{"formula": "amorphous Ga-Zn mixed oxide with a molar Ga-to-Zn ratio of 1:5", "case": "Zn atom (neighbours O at 1.97, 1.98, 1.99 and 2.00 Å; nearest metal Zn at 2.74 Å; 4.61 Å from the defect) at an O vacancy (charge +1; the missing O was bonded to 1 Ga and 2 Zn; nearest metals Ga at 1.8 Å, Zn at 1.9 Å, Zn at 2.0 Å, Zn at 3.2 Å and Ga at 3.2 Å)", "xc": "HSE06 on r2SCAN geometries", "remark": "a learned potential made the glass; this form is never the stable one in HSE06", "integrated s spin density within the atom's PAW sphere [electrons]": 0.002, "p component of the local spin magnetization in the PAW sphere [electrons]": 0.003, "d component of the site-projected spin magnetisation (PAW sphere) [electrons]": 0.002}
{"formula": "isolated slab with 6 metal-atom layers built from bulk antipolar Pbca ZrO2 in the (100) orientation", "case": "orientation given for a 10.1 × 5.3 × 5.1 Å bulk cell, each surface carrying 1 adsorbed H2O per 27 Å²", "xc": "r2SCAN+rVV10", "remark": "not checked against measurements", "mean QTAIM charge of the cations in cation plane 1 from the surface (top and bottom averaged) [e]": 2.64, "mean QTAIM charge of the cations in cation plane 2 from the surface (top and bottom averaged) [e]": 2.67, "mean QTAIM charge of the cations in cation plane 3 from the surface (top and bottom averaged) [e]": 2.68}